| compound | system | theory | remark | energy gain per atom on clustering of isolated adatoms (positive if clustering is favorable) [eV] |
|---|---|---|---|---|
| a 4-atom Nb cluster on bare Si(100), with buckled dimers (p(2×2)) | lowest form found, unreacted with the surface | GGA-PBEsol | the same calculation in r2SCAN+rVV10 missed its lab check; an atom lies within the surface; may include a change of the surface itself; the intact adatom is only metastable; a cluster fell apart in this method; the flat form isn't level | 0.35 |